DFT results

Q: What does r²SCAN give for VAg₃Au₁₂ (space group P4/mmm, tetragonal)?
A: The net magnetization is 0.00 Bohr magnetons per atom.

Task: estimate the r2SCAN+rVV10 result for Ag₆ReBr₁₂ (space group R3̄, rhombohedral).
Answer: net magnetization 0.06 Bohr magnetons per atom

Task: estimate the r2SCAN+U+rVV10 result for Rb₂LiCrBr₆ (space group P3̄m1, trigonal).
Answer: net magnetization 0.00 Bohr magnetons per atom

Q: What does r2SCAN+U give for Rb2V4O9 (space group P42/m)?
A: The net magnetization is 0.00 Bohr magnetons per atom.

Task: estimate the r²SCAN result for Mn₂RhIr (space group I4/mmm, tetragonal).
Answer: net magnetization 0.00 Bohr magnetons per atom

Q: What does r2SCAN+rVV10 give for Ba8IrO2 (space group C2/m)?
A: The net magnetization is 0.06 Bohr magnetons per atom.

Q: What does r2SCAN+U give for NaFeP₂O₈ (space group P1̄, triclinic)?
A: The net magnetization is 0.00 Bohr magnetons per atom.

Q: What does r²SCAN give for Hf₄Co₇Ge₆ (space group Im3̄m, cubic)?
A: The net magnetization is 0.06 Bohr magnetons per atom.